compound & space group & case & method & result \\
\hline
tetragonal CdBe$_{3}$Te$_{4}$ & I$\bar{4}$2m, No. 121 & - & vdW-DF2 & formation energy -0.35 eV/atom \\
HfZr$_{2}$S$_{6}$ & - & Bi dopant on a Hf site in a sheet, site fraction 1/4 & HSE06 hybrid DFT & calculated widest gap near the Fermi level 2.141 eV; calculated gap between filled and empty levels 0.000 eV \\